Relaxed structures from a DFT study of P on N's site at the perfect basal screw dislocation in GaN (P63mc)

They can include metastable forms and reference structures, such as a clean host or a free molecule. Learned potentials proposed many of the starting structures, and made any amorphous part.

The defect in the dipole's cell (Ga288N287P, charge +2), relaxed in r2SCAN:
576
Lattice="16.6421 -15.5336 1.5917 16.5744 15.5336 -1.592 0 0 12.7345" pbc="T T T"
Ga 10.368 8.061 -0.663
N 23.271 7.463 -0.638
Ga 23.269 5.522 -0.531
N 12.208 7.447 -0.5
Ga 21.43 8.103 -0.491
N 21.435 10.052 -0.481
Ga 12.217 10.661 -0.527
N 21.435 4.881 -0.376
Ga 12.222 5.492 -0.43
N 17.744 7.457 -0.403
Ga 15.905 8.087 -0.409
N 15.905 10.04 -0.424
Ga 17.747 10.677 -0.401
N 15.911 4.863 -0.318
Ga 17.745 5.507 -0.317
N 17.736 12.628 -0.33
Ga 15.904 13.262 -0.319
N 12.204 2.267 -0.189
Ga 21.389 2.939 -0.217
N 17.73 2.273 -0.134
Ga 15.894 2.914 -0.148
N 15.922 -0.316 0.133
Ga 17.746 0.326 0.1
N 21.391 -0.329 0.188
Ga 12.237 0.32 0.183
Ga 23.162 0.359 0.241
N 3.859 2.273 0.211
N 17.762 -2.904 0.306
Ga 15.922 -2.265 0.298
Ga 29.811 2.966 0.315
N 12.242 -2.91 0.401
Ga 21.435 -2.283 0.384
N 10.427 -0.318 0.385
Ga 12.243 -4.853 0.517
Ga 10.41 -2.261 0.55
Ga 23.284 -4.87 0.612
N 23.283 -2.911 0.56
N 25.972 2.289 0.586
Ga 7.607 2.896 0.552
N 7.61 4.848 0.597
N 10.402 -5.481 0.693
Ga 26.037 5.545 0.777
N 27.016 -5.509 0.873
Ga 27.03 -2.284 0.95
Ga 9.441 5.477 0.946
N 9.427 7.435 0.913
Ga 24.194 8.113 0.937
Ga 6.698 -4.832 0.965
N 6.689 -2.882 0.981
N 28.853 -2.917 1.146
N 27.045 -0.345 1.078
Ga 24.179 2.95 1.147
N 24.209 4.888 1.057
N 20.506 7.465 1.116
Ga 13.143 8.072 1.098
N 13.147 10.024 1.062
Ga 20.507 10.684 1.126
Ga 4.853 -2.266 1.183
N 9.391 2.251 1.237
N 13.152 4.859 1.186
Ga 20.501 5.52 1.215
N 14.982 7.449 1.182
Ga 18.665 8.095 1.184
N 18.667 10.044 1.184
Ga 14.988 10.665 1.17
Ga 6.644 0.35 1.322
N 18.669 4.871 1.283
Ga 14.988 5.497 1.26
N 14.985 12.615 1.253
Ga 18.663 13.265 1.274
N 4.835 -0.317 1.394
N 32.542 -0.323 1.438
Ga 28.849 0.334 1.376
N 20.47 2.275 1.407
Ga 13.137 2.91 1.393
Ga 18.64 2.923 1.44
Ga 1.158 0.326 1.478
N 14.971 2.271 1.459
N 18.661 -0.321 1.722
Ga 14.992 0.322 1.708
Ga 20.469 0.337 1.732
N 15.03 -13.261 1.773
Ga 18.681 -12.614 1.765
N 13.17 -0.319 1.79
Ga 4.793 2.919 1.842
N 18.691 -10.665 1.927
N 15.003 -2.906 1.906
Ga 18.673 -2.271 1.892
N 24.283 -0.32 1.927
N 28.795 2.263 1.853
Ga 15.035 -10.009 1.969
Ga 20.53 -10.031 1.997
N 15.011 -8.068 2.018
Ga 18.687 -7.444 2.011
N 18.685 -5.494 1.993
Ga 15.005 -4.852 2.007
Ga 20.52 -4.868 2.047
N 20.513 -2.914 1.972
Ga 13.165 -2.266 1.965
Ga 9.443 0.322 1.967
N 6.59 2.244 2.021
N 13.196 -10.637 2.08
N 20.526 -8.081 2.081
Ga 13.172 -7.429 2.112
N 13.168 -5.488 2.107
Ga 24.227 -2.287 2.15
N 24.23 -5.519 2.214
N 9.46 -2.897 2.186
Ga 26.982 2.914 2.174
Ga 6.658 5.472 2.178
N 9.458 -8.056 2.314
Ga 24.226 -7.477 2.267
Ga 9.47 -4.843 2.296
N 26.983 4.847 2.317
Ga 26.064 -4.901 2.444
N 7.629 -5.474 2.538
N 26.053 -2.949 2.468
N 23.267 7.46 2.549
Ga 10.368 8.058 2.515
Ga 7.638 -2.249 2.564
Ga 26.042 0.273 2.647
N 10.391 4.849 2.579
Ga 23.261 5.516 2.654
N 12.211 7.444 2.684
Ga 21.429 8.103 2.696
N 21.435 10.051 2.704
Ga 12.23 10.628 2.653
N 3.923 -2.9 2.773
Ga 29.801 -2.284 2.774
N 7.684 -0.305 2.768
N 23.203 2.251 2.808
Ga 10.379 2.904 2.826
N 21.429 4.878 2.807
Ga 12.224 5.49 2.754
N 17.745 7.455 2.783
Ga 15.906 8.082 2.776
N 15.907 10.033 2.762
Ga 17.747 10.675 2.784
N 29.81 -0.334 2.928
N 15.911 4.862 2.867
Ga 17.745 5.506 2.869
N 17.741 12.625 2.857
Ga 15.909 13.258 2.866
N 2.079 -0.32 3.045
Ga 3.904 0.337 3.034
Ga 31.629 0.32 3.05
N 12.206 2.265 2.997
Ga 15.892 2.914 3.038
Ga 21.391 2.933 2.961
N 17.727 2.273 3.054
N 17.765 -13.264 3.341
N 15.913 -0.319 3.318
N 21.433 -0.33 3.347
Ga 17.734 0.326 3.287
Ga 15.947 -12.615 3.376
Ga 12.237 0.32 3.368
Ga 23.229 0.342 3.371
N 3.862 2.271 3.397
N 15.94 -10.67 3.544
Ga 17.777 -10.026 3.53
N 17.756 -2.909 3.492
Ga 15.917 -2.268 3.483
Ga 29.74 2.904 3.458
N 21.457 -10.664 3.59
N 17.766 -8.079 3.599
Ga 15.929 -7.438 3.611
N 15.925 -5.492 3.602
Ga 17.761 -4.858 3.578
N 12.241 -2.913 3.587
Ga 21.435 -2.286 3.556
N 10.427 -0.318 3.57
Ga 12.248 -10.021 3.69
N 12.231 -8.08 3.709
Ga 21.453 -7.462 3.684
N 21.453 -5.508 3.651
Ga 12.24 -4.857 3.704
N 23.275 -2.928 3.719
Ga 10.41 -2.261 3.734
Ga 7.608 2.896 3.736
N 23.294 -8.105 3.841
Ga 23.287 -4.888 3.778
N 25.974 2.156 3.767
N 7.61 4.848 3.781
Ga 10.395 -7.433 3.889
N 10.4 -5.489 3.88
Ga 26.038 5.474 3.944
N 27.019 -5.517 4.049
Ga 27.049 -2.398 4.068
N 27.126 -0.457 4.072
Ga 9.441 5.476 4.129
N 9.428 7.434 4.097
Ga 24.202 8.096 4.12
Ga 6.699 -4.837 4.151
N 6.689 -2.885 4.167
N 24.205 4.846 4.232
N 28.879 -2.959 4.332
Ga 24.187 2.898 4.306
N 20.505 7.461 4.301
Ga 13.146 8.065 4.283
N 13.15 10.015 4.256
Ga 20.507 10.683 4.311
Ga 4.854 -2.268 4.368
N 9.392 2.251 4.422
N 13.153 4.858 4.372
Ga 14.991 5.494 4.446
Ga 20.501 5.515 4.399
N 14.985 7.446 4.369
Ga 18.665 8.093 4.369
N 18.667 10.042 4.369
Ga 14.99 10.66 4.354
N 14.986 12.61 4.44
Ga 28.884 0.28 4.541
Ga 6.645 0.35 4.506
N 18.67 4.868 4.468
Ga 18.663 13.265 4.46
N 4.837 -0.318 4.58
N 32.545 -0.326 4.624
N 14.974 2.272 4.647
N 20.478 2.269 4.587
Ga 13.139 2.909 4.579
Ga 18.647 2.92 4.624
Ga 1.158 0.324 4.663
N 14.994 -13.27 4.943
N 18.665 -0.323 4.894
Ga 14.994 0.323 4.896
Ga 20.479 0.328 4.891
Ga 18.686 -12.616 4.952
N 13.171 -0.319 4.977
N 28.787 2.211 5.043
Ga 4.795 2.92 5.027
N 18.695 -10.667 5.113
Ga 15.01 -10.032 5.148
N 15.001 -2.909 5.093
N 20.514 -2.919 5.148
Ga 13.165 -2.266 5.15
Ga 18.674 -2.273 5.072
N 24.236 -0.366 5.069
Ga 20.531 -10.032 5.182
N 14.999 -8.085 5.202
Ga 18.687 -7.446 5.195
N 18.685 -5.496 5.177
Ga 15.001 -4.857 5.191
Ga 20.521 -4.872 5.226
Ga 9.443 0.323 5.152
N 6.591 2.244 5.207
N 13.168 -10.69 5.251
N 20.526 -8.083 5.265
Ga 13.16 -7.448 5.293
N 13.165 -5.502 5.289
Ga 24.198 -2.34 5.316
Ga 24.226 -7.48 5.448
N 24.227 -5.522 5.395
N 9.46 -2.898 5.369
Ga 26.966 2.816 5.354
Ga 6.659 5.475 5.362
N 9.462 -8.108 5.494
Ga 9.469 -4.843 5.479
Ga 26.054 0.005 5.517
N 26.963 4.769 5.51
Ga 26.063 -4.909 5.612
N 26.049 -2.947 5.635
N 7.633 -5.487 5.721
Ga 7.638 -2.249 5.748
N 23.269 7.449 5.729
Ga 10.369 8.056 5.695
N 10.389 4.853 5.766
Ga 23.265 5.503 5.829
Ga 12.225 10.636 5.833
Ga 12.223 5.49 5.938
N 12.209 7.445 5.869
Ga 21.432 8.098 5.879
N 15.907 10.034 5.949
N 21.436 10.047 5.888
N 3.923 -2.901 5.959
Ga 29.801 -2.297 5.957
N 7.684 -0.305 5.952
N 23.227 2.245 6.002
Ga 10.378 2.907 6.011
N 21.433 4.869 5.989
N 17.747 7.453 5.968
Ga 15.908 8.082 5.961
Ga 17.748 10.675 5.968
N 17.737 12.626 6.043
N 29.807 -0.346 6.126
Ga 21.406 2.924 6.139
N 15.915 4.861 6.054
Ga 17.75 5.503 6.055
Ga 15.906 13.259 6.051
N 2.078 -0.319 6.231
Ga 3.904 0.337 6.219
Ga 31.626 0.316 6.232
N 12.205 2.267 6.181
N 17.741 2.272 6.242
Ga 15.902 2.911 6.224
N 17.755 -13.264 6.519
Ga 15.93 -12.62 6.545
N 15.926 -0.317 6.503
N 21.403 -0.337 6.507
Ga 17.753 0.324 6.472
Ga 23.192 0.33 6.523
Ga 12.237 0.322 6.552
N 3.858 2.272 6.579
Ga 29.754 2.913 6.627
N 15.934 -10.674 6.72
Ga 17.772 -10.028 6.709
N 17.763 -2.906 6.677
Ga 15.922 -2.267 6.666
Ga 21.43 -2.287 6.734
N 21.459 -10.663 6.775
N 17.765 -8.08 6.782
Ga 15.926 -7.442 6.788
N 15.927 -5.495 6.782
N 21.449 -5.508 6.836
Ga 17.763 -4.857 6.761
N 12.241 -2.913 6.769
N 10.427 -0.318 6.754
Ga 12.23 -10.055 6.865
N 12.224 -8.105 6.891
Ga 21.451 -7.462 6.868
Ga 12.238 -4.857 6.881
N 23.27 -2.941 6.902
Ga 10.41 -2.26 6.917
Ga 7.609 2.9 6.921
N 23.294 -8.101 7.026
Ga 23.28 -4.893 6.959
N 7.612 4.854 6.967
Ga 10.393 -7.442 7.06
N 10.4 -5.496 7.057
N 27.082 -0.441 7.105
Ga 26.032 5.502 7.112
N 27.015 -5.512 7.227
Ga 27.041 -2.365 7.234
N 25.942 2.182 7.186
Ga 6.7 -4.84 7.332
N 6.69 -2.888 7.349
Ga 9.442 5.485 7.316
N 9.429 7.451 7.284
Ga 24.199 8.098 7.299
N 24.203 4.867 7.42
N 13.147 10.023 7.437
N 28.861 -2.947 7.517
Ga 24.163 2.931 7.53
N 20.51 7.456 7.486
Ga 13.145 8.067 7.465
Ga 14.99 10.668 7.536
Ga 20.508 10.683 7.494
Ga 4.854 -2.268 7.552
N 9.391 2.253 7.606
N 13.152 4.863 7.557
Ga 14.99 5.496 7.63
Ga 20.513 5.508 7.587
N 14.982 7.449 7.552
Ga 18.669 8.092 7.553
N 18.668 10.042 7.554
N 14.969 12.622 7.624
Ga 18.662 13.267 7.644
Ga 28.837 0.322 7.705
Ga 6.644 0.352 7.689
N 18.68 4.865 7.655
N 4.837 -0.318 7.764
N 32.541 -0.324 7.81
Ga 1.156 0.326 7.847
N 14.974 2.272 7.828
N 20.511 2.268 7.782
Ga 13.139 2.912 7.763
Ga 18.667 2.915 7.812
N 14.999 -13.271 8.122
Ga 18.68 -12.615 8.131
N 18.689 -0.318 8.086
Ga 14.997 0.323 8.077
Ga 20.514 0.326 8.087
N 24.102 -0.358 8.173
N 13.174 -0.318 8.158
Ga 25.824 0.42 8.202
N 28.807 2.264 8.216
Ga 4.793 2.921 8.209
N 18.693 -10.666 8.293
Ga 15.014 -10.026 8.323
N 15.004 -2.907 8.274
N 20.525 -2.908 8.34
Ga 13.166 -2.266 8.331
Ga 18.682 -2.269 8.258
Ga 9.443 0.324 8.335
N 13.175 -10.679 8.425
Ga 20.53 -10.029 8.365
N 15.002 -8.08 8.382
Ga 18.688 -7.443 8.377
N 18.69 -5.492 8.361
Ga 15.004 -4.854 8.371
Ga 20.526 -4.864 8.413
N 6.59 2.246 8.389
N 20.527 -8.08 8.451
Ga 13.165 -7.437 8.461
N 13.167 -5.494 8.464
Ga 24.185 -2.292 8.488
Ga 27.049 3.02 8.545
Ga 6.658 5.478 8.547
Ga 24.221 -7.476 8.635
N 24.219 -5.511 8.583
N 9.46 -2.899 8.551
N 9.461 -8.089 8.667
Ga 9.469 -4.845 8.659
N 27 4.923 8.682
Ga 26.048 -4.926 8.775
N 26.045 -2.913 8.805
N 7.632 -5.486 8.904
Ga 7.639 -2.249 8.929
N 10.389 4.857 8.948
N 23.275 7.456 8.918
Ga 10.363 8.078 8.886
Ga 23.278 5.512 9.025
Ga 12.244 10.623 9.022
N 3.922 -2.9 9.142
Ga 29.789 -2.266 9.126
N 7.684 -0.305 9.134
Ga 12.221 5.499 9.122
N 12.203 7.461 9.053
N 17.744 7.455 9.15
Ga 15.906 8.087 9.144
Ga 21.434 8.1 9.062
N 15.903 10.041 9.132
N 21.437 10.049 9.07
N 23.28 2.246 9.239
Ga 10.378 2.909 9.193
N 15.914 4.863 9.236
N 21.45 4.864 9.181
Ga 17.749 5.504 9.235
Ga 17.746 10.678 9.151
N 17.731 12.63 9.225
Ga 15.9 13.268 9.233
N 29.767 -0.32 9.299
Ga 21.433 2.915 9.346
N 2.076 -0.317 9.415
Ga 3.902 0.338 9.402
Ga 31.616 0.325 9.407
N 12.204 2.267 9.363
N 17.737 2.272 9.418
Ga 15.9 2.913 9.404
N 17.755 -13.263 9.702
Ga 15.933 -12.614 9.724
N 15.926 -0.316 9.684
N 21.458 -0.319 9.727
Ga 12.237 0.321 9.734
Ga 17.752 0.325 9.651
Ga 15.924 -2.265 9.848
Ga 23.283 0.325 9.79
N 3.858 2.273 9.762
Ga 29.778 2.978 9.81
N 15.935 -10.668 9.9
Ga 17.774 -10.025 9.89
Ga 17.765 -4.854 9.943
N 17.764 -2.904 9.859
Ga 21.445 -2.272 9.929
N 10.427 -0.318 9.936
N 21.458 -10.661 9.958
Ga 12.265 -9.985 10.036
N 17.766 -8.076 9.964
Ga 15.929 -7.434 9.968
N 15.928 -5.488 9.963
N 21.461 -5.496 10.021
N 12.242 -2.912 9.95
N 12.241 -8.054 10.07
Ga 21.454 -7.453 10.053
Ga 12.241 -4.855 10.063
N 23.297 -2.898 10.101
Ga 10.411 -2.261 10.099
Ga 7.608 2.9 10.104
N 7.611 4.853 10.149
N 23.294 -8.096 10.211
Ga 10.396 -7.43 10.239
N 10.401 -5.486 10.239
Ga 23.291 -4.862 10.157
P 26.678 0.716 10.327
N 26.187 2.422 10.277
Ga 26.06 5.542 10.315
N 27.004 -5.457 10.423
Ga 26.987 -2.68 10.436
Ga 6.7 -4.836 10.515
N 6.69 -2.885 10.531
Ga 9.441 5.486 10.497
N 9.427 7.451 10.463
Ga 24.201 8.114 10.486
N 24.24 4.867 10.613
N 13.143 10.035 10.624
N 28.842 -2.906 10.689
Ga 4.854 -2.266 10.734
Ga 24.217 2.934 10.749
N 13.151 4.863 10.736
N 14.979 7.452 10.733
N 20.507 7.46 10.665
Ga 13.143 8.075 10.655
Ga 18.667 8.094 10.734
N 18.668 10.044 10.734
Ga 14.986 10.677 10.723
Ga 20.507 10.684 10.675
N 9.39 2.252 10.787
N 18.674 4.869 10.835
Ga 14.988 5.498 10.811
Ga 20.506 5.514 10.764
N 14.96 12.632 10.802
Ga 18.662 13.268 10.824
N 4.836 -0.317 10.946
Ga 6.644 0.352 10.872
Ga 28.941 0.489 10.916
Ga 13.138 2.912 10.943
N 32.527 -0.314 10.991
Ga 1.15 0.329 11.029
N 14.972 2.272 11.009
N 20.485 2.272 10.958
Ga 18.651 2.92 10.99
N 15.002 -13.261 11.307
Ga 18.68 -12.613 11.314
N 13.173 -0.318 11.341
N 18.679 -0.319 11.266
Ga 14.996 0.323 11.258
Ga 20.496 0.332 11.266
Ga 18.681 -2.269 11.441
Ga 4.792 2.921 11.392
N 18.692 -10.664 11.476
Ga 15.031 -10.007 11.508
Ga 20.53 -10.027 11.547
N 18.69 -5.491 11.543
N 15.005 -2.903 11.456
N 20.526 -2.908 11.522
Ga 13.166 -2.266 11.515
Ga 9.443 0.322 11.518
N 28.89 2.397 11.458
N 13.187 -10.627 11.6
N 15.011 -8.065 11.566
N 20.527 -8.077 11.631
Ga 18.688 -7.441 11.56
Ga 20.526 -4.863 11.597
Ga 15.007 -4.849 11.555
N 24.198 -0.325 11.553
N 6.589 2.245 11.571
Ga 13.175 -7.42 11.651
N 13.17 -5.481 11.651
N 9.461 -2.896 11.734
Ga 24.202 -2.255 11.714
Ga 6.657 5.476 11.729
Ga 24.222 -7.469 11.821
N 24.227 -5.502 11.773
Ga 9.471 -4.842 11.844
N 9.466 -8.058 11.858
Ga 27.091 3.078 11.856
N 27.016 4.971 11.898
Ga 26.05 -4.907 12.033
N 26.053 -2.887 12.044
N 7.632 -5.474 12.089
Ga 7.639 -2.248 12.113
N 10.389 4.853 12.128
N 3.922 -2.899 12.324
Ga 29.777 -2.247 12.329
N 7.684 -0.304 12.317
N 23.208 2.265 12.392
Ga 10.377 2.906 12.375
N 29.767 -0.293 12.479
Ga 25.883 0.424 12.483
N 2.075 -0.316 12.594
Ga 3.902 0.338 12.584
Ga 31.623 0.332 12.608
N 17.757 -13.26 12.886
Ga 15.936 -12.61 12.915
N 15.935 -10.663 13.087
N 21.457 -10.662 13.14
Ga 17.776 -10.024 13.076
N 17.767 -8.076 13.148
N 15.928 -5.485 13.149
Ga 17.765 -4.854 13.127
Ga 12.29 -9.979 13.239
Ga 21.453 -7.456 13.236
Ga 15.932 -7.431 13.157
N 21.455 -5.5 13.205
N 12.249 -8.046 13.257
N 23.293 -8.1 13.392
Ga 10.402 -7.425 13.434
